Within PBEsol+DMFT, BNbO4 (space group F-43m) (+1% biaxial strain in the (001) plane) is found to have a largest lasting moment of a d shell in the paramagnet of 0.000 μB and a largest instantaneous moment of a d shell of 1.413 μB.
Within PBEsol+DMFT, cubic PtRhSi (space group F-43m, #216) is found to have a largest lasting moment of a d shell in the paramagnet of 0.054 μB, a largest instantaneous moment of a d shell of 1.160 μB and a mass enhancement of the quasiparticles of 1.058.
tetragonal Nb2Si (space group I4/mcm, #140) (using the Mo2Si cell parameters) was studied in PBEsol+DMFT, where its largest lasting moment of a d shell in the paramagnet equals 0.078 μB, its largest instantaneous moment of a d shell equals 1.720 μB and its mass enhancement of the quasiparticles equals 1.086.
Co4Si (space group I4/m) (-1% uniaxial strain along [001]) was studied in PBEsol+DMFT, where its largest lasting moment of a d shell in the paramagnet equals 0.462 μB, its largest instantaneous moment of a d shell equals 1.499 μB and its mass enhancement of the quasiparticles equals 1.797.
CoIr7 (space group Fm-3m) was studied in PBEsol+DMFT, where its largest lasting moment of a d shell in the paramagnet equals 0.701 μB, its largest instantaneous moment of a d shell equals 1.595 μB and its mass enhancement of the quasiparticles equals 1.246.
Within PBEsol+DMFT, tetragonal Y2CoNiB2N2 (space group P-4m2, #115) is found to have a largest lasting moment of a d shell in the paramagnet of 0.106 μB, a largest instantaneous moment of a d shell of 1.423 μB and a mass enhancement of the quasiparticles of 1.158.
CrB-type VB (space group Cmcm, #63) was studied in PBEsol+DMFT, where its largest lasting moment of a d shell in the paramagnet equals 0.055 μB, its largest instantaneous moment of a d shell equals 1.764 μB and its mass enhancement of the quasiparticles equals 1.178.
1T-PdSe2 was studied in PBEsol+DMFT, where its largest lasting moment of a d shell in the paramagnet equals 0.039 μB, its largest instantaneous moment of a d shell equals 0.959 μB and its mass enhancement of the quasiparticles equals 1.035.
Fe3Ge (space group Pm-3m) (-1.6% biaxial strain in the (001) plane) was studied in PBEsol+DMFT, where its largest lasting moment of a d shell in the paramagnet equals 1.781 μB and its largest instantaneous moment of a d shell equals 2.317 μB.
VAu (space group P4/nmm) was studied in PBEsol+DMFT, where its largest lasting moment of a d shell in the paramagnet equals 0.652 μB, its largest instantaneous moment of a d shell equals 2.022 μB and its mass enhancement of the quasiparticles equals 1.636.
Within PBEsol+DMFT, tetragonal SrMn2C2 (space group I4/mmm, #139) is found to have a largest lasting moment of a d shell in the paramagnet of 0.974 μB, a largest instantaneous moment of a d shell of 2.122 μB and a mass enhancement of the quasiparticles of 2.066.
orthorhombic HfNbCN (space group Pmma, #51) was studied in PBEsol+DMFT, where its largest lasting moment of a d shell in the paramagnet equals 0.065 μB, its largest instantaneous moment of a d shell equals 1.621 μB and its mass enhancement of the quasiparticles equals 1.051.
tetragonal AlRu (space group P4/mmm, #123) was studied in PBEsol+DMFT, where its largest lasting moment of a d shell in the paramagnet equals 0.135 μB, its largest instantaneous moment of a d shell equals 1.408 μB and its mass enhancement of the quasiparticles equals 1.210.
Within PBEsol+DMFT, MoVS2Se2 (space group P3m1) (at 1 GPa) is found to have a largest lasting moment of a d shell in the paramagnet of 0.521 μB, a largest instantaneous moment of a d shell of 1.842 μB and a mass enhancement of the quasiparticles of 1.480.
Within PBEsol+DMFT, trigonal SrCo2P2 (space group P3221, #154) is found to have a largest lasting moment of a d shell in the paramagnet of 0.064 μB and a largest instantaneous moment of a d shell of 1.372 μB.
Within PBEsol+DMFT, PtRh (space group Pmmn) is found to have a largest lasting moment of a d shell in the paramagnet of 0.206 μB, a largest instantaneous moment of a d shell of 1.314 μB and a mass enhancement of the quasiparticles of 1.167.
Within PBEsol+DMFT, MnBeGeSiAs4 (space group I-4) is found to have a largest lasting moment of a d shell in the paramagnet of 4.179 μB and a largest instantaneous moment of a d shell of 4.248 μB.
Within PBEsol+DMFT, triclinic ZnFeP2O7 (space group P1, #1) is found to have a largest lasting moment of a d shell in the paramagnet of 3.872 μB and a largest instantaneous moment of a d shell of 3.889 μB.
Within PBEsol+DMFT, orthorhombic V5Cu (space group Cmmm, #65) is found to have a largest lasting moment of a d shell in the paramagnet of 0.317 μB, a largest instantaneous moment of a d shell of 1.945 μB and a mass enhancement of the quasiparticles of 1.338.
tetragonal AgCu2InSe4 (space group I-42m, #121) was studied in PBEsol+DMFT, where its largest lasting moment of a d shell in the paramagnet equals 0.023 μB, its largest instantaneous moment of a d shell equals 0.406 μB and its mass enhancement of the quasiparticles equals 1.007.
tetragonal CrCu5 (space group P4/mmm, #123) was studied in PBEsol+DMFT (remark: not the ground state), where its largest lasting moment of a d shell in the paramagnet equals 0.967 μB, its largest instantaneous moment of a d shell equals 2.337 μB and its mass enhancement of the quasiparticles equals 1.573.
Within PBEsol+DMFT, orthorhombic VFeRhPt (space group Pmmm, #47) (ε_[001] = -0.5%, uniaxial) is found to have a largest lasting moment of a d shell in the paramagnet of 1.651 μB, a largest instantaneous moment of a d shell of 2.351 μB and a mass enhancement of the quasiparticles of 2.678.
SrRu2BGe2 (space group P4/mmm) was studied in PBEsol+DMFT, where its largest lasting moment of a d shell in the paramagnet equals 0.051 μB, its largest instantaneous moment of a d shell equals 1.434 μB and its mass enhancement of the quasiparticles equals 1.065.
V4Cr (space group R-3m) was studied in PBEsol+DMFT, where its largest lasting moment of a d shell in the paramagnet equals 0.282 μB, its largest instantaneous moment of a d shell equals 1.964 μB and its mass enhancement of the quasiparticles equals 1.297.
Within PBEsol+DMFT, tetragonal YFe2GeSi (space group I4mm, #107) is found to have a largest lasting moment of a d shell in the paramagnet of 0.443 μB, a largest instantaneous moment of a d shell of 1.754 μB and a mass enhancement of the quasiparticles of 1.507.
MnCo2Al (space group Fm-3m) was studied in PBEsol+DMFT, where its largest lasting moment of a d shell in the paramagnet equals 3.235 μB and its largest instantaneous moment of a d shell equals 3.458 μB.
tetragonal TiAuIn2 (space group P4/mmm, #123) was studied in PBEsol+DMFT, where its largest lasting moment of a d shell in the paramagnet equals 0.274 μB, its largest instantaneous moment of a d shell equals 1.714 μB and its mass enhancement of the quasiparticles equals 1.239.
Within PBEsol+DMFT, baddeleyite-type TiO2 (space group P21/c, #14) (ε_biax = +3% in the (001) plane) is found to have a largest lasting moment of a d shell in the paramagnet of 0.027 μB and a largest instantaneous moment of a d shell of 1.161 μB.
orthorhombic Mn5Si (space group Cmmm, #65) was studied in PBEsol+DMFT, where its largest lasting moment of a d shell in the paramagnet equals 2.396 μB and its largest instantaneous moment of a d shell equals 2.843 μB.
cubic TaRuAs (space group F-43m, #216) was studied in PBEsol+DMFT, where its largest lasting moment of a d shell in the paramagnet equals 0.039 μB and its largest instantaneous moment of a d shell equals 1.451 μB.
Within PBEsol+DMFT, Mg2La2Pd (space group I4/mmm) (+3% biaxial strain in the (001) plane) is found to have a largest lasting moment of a d shell in the paramagnet of 0.016 μB, a largest instantaneous moment of a d shell of 0.748 μB and a mass enhancement of the quasiparticles of 1.003.
Within PBEsol+DMFT, BaSr3Co2Pd2N2 (space group Fmmm) is found to have a largest lasting moment of a d shell in the paramagnet of 1.582 μB and a largest instantaneous moment of a d shell of 1.960 μB.